DFT results

Q: What does r2SCAN+SOC give for the (100) surface of BaInP (Pnma) (3.8 Å film)?
A: The electron affinity is 2.6 eV.

Task: estimate the r2SCAN result for the (11-20) surface of KTlCl2 (R3m) (4.3 Å film).
Answer: electron affinity 1.3 eV

Q: What does PBEsol give for the tetragonal FeBiO4 (110) surface (I41md, no. 109) (9.7 Å thick film)?
A: The electron affinity is 5.5 eV.

Q: What does r2SCAN give for the monoclinic Na2CN2 (100) surface (C2/m, no. 12) (11.8 Å thick film)?
A: The electron affinity is 1.3 eV.

Q: What does HSEsol give for the tetragonal Zn2GeTe4 (101) surface (I-42m, no. 121) (16.0 Å thick film)?
A: The electron affinity is 4.1 eV.

Q: What does HSE06 give for the double perovskite Ba2CaWO6 (110) surface (Fm-3m, no. 225) (5.9 Å thick film)?
A: The electron affinity is 2.0 eV.

Q: What does r2SCAN+rVV10 give for the trigonal Mg2NiO3 (11-20) surface (P-3m1, no. 164) (6.0 Å thick film)?
A: The electron affinity is 3.4 eV.

Q: What does GAM give for the tetragonal SrB2C2 (100) surface (I4/mcm, no. 140) (10.8 Å thick film)?
A: The electron affinity is 2.9 eV.

Q: What does r2SCAN+D3(BJ) give for a nanosheet of trigonal Mg2VI6 (P-31m, no. 162) (2L)?
A: The electron affinity is 3.0 eV.

Task: estimate the HSE06 result for a nanosheet of MgMn2O8.
Answer: electron affinity 6.3 eV

Task: estimate the TM result for a nanosheet of monoclinic ordered WS1.4Se0.6 (Cm, no. 8) (2L) (remark: doubtful).
Answer: electron affinity 3.7 eV

Q: What does PBEsol give for the (110) surface of NaAgC2 (P4/mmm) (13.1 Å film)?
A: The electron affinity is 4.0 eV.